Calculated properties

crystal & system & functional & ⟨d(O-Ta)⟩ to the surface before the kick [angstrom] & q(O) of the kicked atom (Bader partitioning, before recoil) [e] & mean Bader charge on the bonded Ta neighbors before the kick [e] \\
\hline
initially bare cubic TaN(100), then modified (added O: 5.2 per nm²) & recoil ejection of O from the surface, outermost O atom with 2 O-Ta bonds to the surface, recoil along the outward surface normal, 0.77 nm² cell, 0 K & r2SCAN & 1.92 & -1.15 & 2.16 \\